DFT results

Compound	Method	Remark	Migration energy of the Ir interstitial or interstitialcy along [13̄0] [eV]
Ir diffusion along the Σ5 (310)[001] symmetric tilt grain boundary in fcc Rh	DFT-r2SCAN	this method missed its lab check; may depend on the cell's width	0.52